the gas-phase dissociative ionization e⁻ + Mo(NtBu)2(OH)2 → Mo(NtBu)2(OH) + OH⁺ + 2 e⁻ was studied in PBE0-D3(BJ)//ωB97X-D3(BJ) (remark: not checked against measurements), where its thermochemical reaction threshold ΔE(0 K) equals 17.25 eV.
Within r2SCAN+rVV10, a C atom (bonded to H and 2 C; one of 5 alike) of intact adsorbed PhSH on a-HfO₂ with OH coverage of 6.7 nm⁻² (adsorbed at a surface density of 0.84 × 10¹⁴ per cm²) (remark: one small patch, and a learned potential made the glass) is found to have a C–H bond length of 1.08 Å, a C–C bond length of 1.39 Å and a height z (z = 0 at the top heavy atom of the adsorbate-free surface) of -0.5 Å.
gaseous SiHFBr2 (name: dibromofluorosilane) was studied in ωB97M-V//ωB97X-D3(BJ), where its cation relaxation energy (E_relaxed − E_neutral geometry) equals -0.57 eV.
One CO2 molecule in a-C:H (36 at.% H, C₉₆H₅₄) (site: one cell's bottleneck, ring: 21 C, center to nearest atom of undisturbed glass: 1.52 Å, shortest contact: O–H 1.83 Å) was studied in transition-state theory on r2SCAN+rVV10 (remark: not checked against measurements; the glass is a bond-switching model; may hold only below about 10^4 Pa; for the intact gas, which may also react with the glass; uncertain by an order of magnitude or more; a real film may be far more permeable), where its log_10 of the 25 °C dilute-gas permeability through that cell, expressed in mol s⁻¹ m⁻¹ Pa⁻¹ equals -49.9.
Within RPBE//rev-vdW-DF2, the elementary step NH₃* → NH₂* + H* on F-covered Ir(111) with 13.6 preadsorbed F atoms per nm² (slab cell with a surface area of 1.03 nm²) (remark: not checked against measurements) is found to have a reaction energy at infinite separation of the adsorbed species of 1.53 eV.
Within vdW-DF2, AsH₃ over Ru(0001) partly covered by a (2×2) O adlayer of one-quarter monolayer in hcp threefold hollows (molecular adsorption, coverage 0.99 nm⁻²) (remark: not checked against measurements; at best metastable, as a reacted form is lower in r2SCAN+rVV10) is found to have an adsorption energy, defined as E(adsorbate/surface) − E(surface) − E(free adsorbate) of -0.93 eV.
gaseous Nb4Cl16F4 in the saturated vapor over solid Nb4Cl16F4 (molecular crystal, space group P1̄, Z = 1 in the primitive cell) was studied in PBE0-D4//rev-vdW-DF2 (remark: the same calculation in rev-vdW-DF2 missed its lab check on differences between like compounds; melting and decomposition are ignored), where its molar fraction at a saturation vapour pressure of 1 Torr equals 2.6e-07.
oxygen vacancy in amorphous indium–gallium–zinc oxide (In:Ga:Zn atomic ratio 3:1:2) (168-atom supercell, sample 3) was studied in DD-PBE0 + transition-state theory with r2SCAN prefactors (remark: a learned potential made the glass; not checked against measurements; corrected for the glass's own relaxation), where its activation energy Ea for diffusion of the defect with charge +2 between 100 and 400 °C equals 1.43 eV and its log₁₀(D₀ / cm² s⁻¹) for charge state +2, 100–400 °C equals -1.2.
An In atom (with a share of the trapped electrons; neighbours O at 2.08, 2.22 and 2.28 Å; nearest metal Zn at 2.75 Å; 3.24 Å from the defect) at interstitial H (charge -1; as a hydroxyl; nearest metals Zn at 2.5 Å, Zn at 2.6 Å, Ga at 2.7 Å, Zn at 2.8 Å and Ga at 3.2 Å) in amorphous InGaZnO4 (cooled at 3 K/ps) was studied in LAK on r2SCAN geometries (remark: such values missed their lab check, which had only other elements; a learned potential made the glass; metals trap two of the electrons, and in HSE06 such forms are almost never as stable as charge +1; includes a lasting rearrangement of the glass), where its C_Q(¹¹⁵In) equals -450 MHz and its η (EFG) equals 0.67.
Within PBE0-D3(BJ)//ωB97X-D3(BJ), the gas-phase ion-pair formation e⁻ + InMe2F → InMeF⁺ + CH3⁻ + e⁻ (remark: not checked against measurements) is found to have a thermochemical reaction threshold ΔE(0 K) of 9.81 eV.
Within CCSD(T)//PBE0-D3(BJ), the gas-phase reaction GeBr → Ge + Br is found to have a ΔH_diss(298 K) of the bond of 326.5 kJ mol⁻¹.
Within ωB97M-V//ωB97X-D3(BJ), the gas-phase dissociation AlMe2(NEtMe)⁺ → AlMe2⁺ + NEtMe (remark: not checked against measurements) is found to have a fragmentation energy at 0 K of 2.52 eV.
Within PBE0-D3(BJ)//ωB97X-D3(BJ), the gas-phase proton-transfer reaction Ir(CH₂CHCH₂)(CO)₃ + HCl → IrCl(CO)₃ + CH₃CHCH₂ (remark: the same calculation in ωB97M-V missed its lab check on transition metals' reaction enthalpies) is found to have a H(products) − H(reactants) at 298 K of -50.9 kJ mol⁻¹.
Within ωB97M-V//ωB97X-D3(BJ), the gas-phase dissociative electron attachment e⁻ + SeMe → Se + CH3⁻ (remark: not checked against measurements) is found to have a thermochemical reaction threshold ΔE(0 K) of 2.64 eV.
W on an outer site of N in free-standing monolayer WSi2N4 was studied in HSE06 (remark: such sites, shapes and spins missed their lab check), where its total spin moment, charge state 0 equals 3 μ_B and its total spin moment, charge state -1 equals 2 μ_B.
A Si dangling bond (backed by three Si, a model of the Pb1 centre) near the interface of interface model 2 of SiO₂ on Si(001) (1.1 Å into the Si from interface 2, total charge +1, reaction: Si-H + H on an anion → bare Si + H2) was studied in r2SCAN + harmonic transition-state theory (remark: one path at one site in one model; the H2 is bound to the site; only H's modes are counted; no tunnelling; the same calculation in HSE06 missed its lab check), where its forward H/D kinetic isotope effect at 125 °C equals 3.5, its forward H/D kinetic isotope effect at 400 °C equals 2.3, its kinetic isotope effect on the reverse rate constant, kH/kD, at 125 °C equals 1.8 and its kinetic isotope effect on the reverse rate constant, kH/kD, at 400 °C equals 1.7.
a single Cl adatom on W(110) was studied in r2SCAN+rVV10 (remark: not checked against measurements), where its adsorption energy referenced to the isolated gas-phase atom (negative if bound) equals -4.433 eV.
Within HSE06, phosphorus incorporated on the hafnium sublattice (P_Hf) in ordered Hf₀.₅Zr₀.₅O₂ (space group Cmmm, no. 65) is found to have a distance between P and its nearest neighbor O in the +1 charge state of 1.55 Å, a P displacement from the ideal lattice site, charge state +1 of 0.68 Å, a distance between P and its nearest neighbor O in the -1 charge state of 1.66 Å and a P displacement from the ideal lattice site, charge state -1 of 0.56 Å.
Within transition-state theory on optB88-vdW//r2SCAN+rVV10, (tert-butyl)phosphine adsorbed on amorphous SiO2 with 4.1 OH per nm² (1.45 nm² cell, gas at 10 Pa) (remark: not checked against measurements; one patch of a glass that a learned potential made; the slab has a lower form) is found to have a log10(equilibrium coverage) of the molecularly adsorbed species at 250 °C, as a fraction of sites and with reactions neglected of -3.5.
Within optB88-vdW//rev-vdW-DF2, CCHCHCHCO on the (111) surface of rhodium (remark: the same calculation in rev-vdW-DF2 missed its lab check) is found to have an energy of formation from CH₄(g), H₂O(g) and H₂(g) of 5.11 eV.
the gas-phase ion-pair formation e⁻ + WCl5(NEtMe) → WCl5⁻ + NEtMe⁺ (rearranged) + e⁻ was studied in PBE0-D3(BJ)//ωB97X-D3(BJ) (remark: not checked against measurements), where its thermochemical reaction threshold ΔE(0 K) equals 4.07 eV.
Within HSE06, an arsenic-site vacancy (V_As) in GaAs (ground-state configuration in each charge state) is found to have a principal value of the isotropic elastic dipole tensor, P, for q = +3 and EF = E_VBM (positive = expansive) of 11.9 eV.
A free-standing 0.78 nm thick (100) film of Pt (space group Fm3̄m, no. 225) ([011] transport, 4 ML slab, 300 K) was studied in RPBE on rescaled PBEsol geometries (remark: not checked against measurements), where its conductance per unit width in the ballistic limit (Fermi energy shifted by -0.2 eV) equals 15.5 G₀/nm, its conductance per unit width in the ballistic limit (Fermi energy shifted by -0.1 eV) equals 15.6 G₀/nm, its conductance per unit width in the ballistic limit (Fermi energy shifted by +0.1 eV) equals 14.5 G₀/nm and its conductance per unit width in the ballistic limit (Fermi energy shifted by +0.2 eV) equals 12.0 G₀/nm.
Within PBE0-D3(BJ) on r2SCAN+rVV10 geometries, one N2 molecule in non-crystalline Al₂O₃ (one cell's bottleneck, 5 Al/5 O ring, center 0.79 Å from nearest undisplaced glass atom, min. contact N–Al 2.18 Å) (remark: not checked against measurements; a learned potential made the glass; bonds of the glass change; for the intact gas, which may also react with the glass; a lower path may be missing) is found to have a percolation barrier for permeation through the glass, measured from the free gas of 5.23 eV and an energy barrier for diffusion along the easiest path through the glass (highest point minus lowest-energy site) of 4.31 eV.